Crystal, Space group, Case, Theory, Remark, Result
Si3N4/Si(001), -, N atom (bonded to 1 H at 1.01 Å and 2 Si at 1.72 to 1.73 Å; bonded to the added H; 0.4 Å into the amorphous Si3N4 from the interface) at interstitial H (charge 0; spin moment 1 μB; 0.3 Å into the Si from the interface) in a stack, HSE06, "one small model of the interface; the H stays a proton, with its electrons on the stack's own atoms", ground-state IAO charge of N -1.03 e
carbon, #227, "Mg at a substitutional site neighboring the H interstitial (Mg_C–H_i), most stable geometry for each charge state", HSE06, the spin is unsure; it may have changed its form, "defect level (+1/0) above Ev with -2% biaxial strain in the (001) plane, in the energetically preferred orientation 0.885 eV"